DFT results

orthorhombic C₄H₄I₂ZnN₂ (Imma, #74), at 6 GPa; r2SCAN+D3(BJ); hole effective mass (harmonic mean over directions): 0.446 m_0
monoclinic K₄LiCuAsBi (Cm, #8); AK13 (remark: doubtful); hole effective mass (harmonic mean over directions): 4.798 m_0
monoclinic Bi₂Si₂O₇ (C2/m, #12); PBEsol; hole effective mass (harmonic mean over directions): 0.893 m_0
monoclinic C₂H₄O₂SSe (Pc, #7), at 4.5 GPa; rev-vdW-DF2; hole effective mass (harmonic mean over directions): 1.192 m_0